First-principles data

Holes in AgCuZnGeTe4 (I-4) was studied in r2SCAN + SOC (remark: The undoped crystal's own electrons and holes change the coefficient by 10 μV/K or more up to 10²⁰ per cm³ at 300 K, up to 10²⁰ at 600 K and up to 10²⁰ at 900 K, and the second set's often at heavier doping and lower temperature too. Those values, of which some even have their sign reversed, hang on the overlap, and on giving electrons and holes the same relaxation time. r2SCAN can close a real gap. HSE06 gives these bands a gap of 0.19 eV), where its largest ratio of power factor to scattering time at 900 K with a thermopower of at least 100 μV/K in magnitude equals 32 ×10¹⁰ W/(m K² s).
Ag₂IrF₆ (C2/m) was studied in PBEsol+U (remark: has imaginary modes; without LO-TO splitting), where its ω_max(Γ) equals 562 1/cm.
Within r²SCAN, Ta₂Ir₂GaSb (I4̄2d) (at 600 K) is found to have a lattice thermal conductivity of 9.2 W/(m K), a monoisotopic lattice thermal conductivity of 9.3 W/(m K), a lattice contribution to the thermal conductivity with 100 nm grains of 6.1 W/(m K), a lattice thermal diffusivity αL of 4.3 mm²/s, a volumetric heat capacity at constant volume of 2.16 MJ/(m³ K) and an anharmonic linewidth/frequency (heat-capacity-weighted, %) of 0.59.
Mg₃NiO₄ (Pm3̄m) was studied in r2SCAN+U, where its magnetic moment per atom equals 0.00 μ_B/atom.
Within r²SCAN, ZnIn₂SnP₄ (I4̄2m) is found to have a frequency-pressure slope of the highest phonon mode of 6.2 cm-1/GPa, a Gruneisen parameter of the highest phonon mode of 1.23, a minimum Grüneisen coefficient of vibrational modes with wavenumbers of at least 50 cm-1 of -1.1 and a B of 71 GPa.
Ti₂Rh (I4/mmm) was studied in r²SCAN, where its square root of the per-axis mean-square displacement (MSD) of Ti at 0 K equals 0.040 Å and its square root of the per-axis mean-square displacement (MSD) of Rh at 0 K equals 0.034 Å.
Within r2SCAN+U, chromium(II) orthosilicate (Fddd) is found to have a F_vib including zero-point energy at 50 K of 80 meV atom⁻¹, a F_vib including zero-point energy at 100 K of 79 meV atom⁻¹, a F_vib including zero-point energy at 200 K of 71 meV atom⁻¹, a F_vib including zero-point energy at 298 K of 57 meV atom⁻¹, a F_vib including zero-point energy at 600 K of -19 meV atom⁻¹ and a F_vib including zero-point energy at 1000 K of -174 meV atom⁻¹.
MgZnTe₂ (P4̄m2) (at 300 K) was studied in r2SCAN+rVV10, where its frequency below which phonons contribute 50% of κL equals 31 1/cm and its frequency below which phonons contribute 90% of κL equals 72 1/cm.
Within r2SCAN+rVV10, SbAsSe₃ (Pnma) is found to have a F_vib including zero-point energy at 50 K of 21 meV atom⁻¹, a F_vib including zero-point energy at 100 K of 14 meV atom⁻¹, a F_vib including zero-point energy at 200 K of -12 meV atom⁻¹, a F_vib including zero-point energy at 298 K of -51 meV atom⁻¹, a F_vib including zero-point energy at 600 K of -213 meV atom⁻¹ and a F_vib including zero-point energy at 1000 K of -488 meV atom⁻¹.
Within r²SCAN, SrMn₂P₂ (I4/mmm) is found to have an E_f of -1.00 eV/atom.
ScAu₃ (Pmmn) was studied in r²SCAN, where its root mean square displacement (RMSD) of Sc along the crystallographic a axis at 298 K equals 0.085 Å, its root-mean-square displacement of scandium atoms along b at 298 K equals 0.087 Å, its rms displacement of Sc along c at 298 K equals 0.083 Å, its root mean square displacement (RMSD) of Au along the crystallographic a axis at 298 K equals 0.090 Å, its root-mean-square displacement of gold atoms along b at 298 K equals 0.094 Å and its rms displacement of Au along c at 298 K equals 0.084 Å.
Conduction-band electrons in germanium-III was studied in HSE06 + SOC, where its (S²σ/τ)_max at room temperature equals 40 ×10¹⁰ W/(m K² s), its (S²σ/τ)_max at T = 600 K equals 99 ×10¹⁰ W/(m K² s) and its (S²σ/τ)_max at T = 900 K equals 150 ×10¹⁰ W/(m K² s).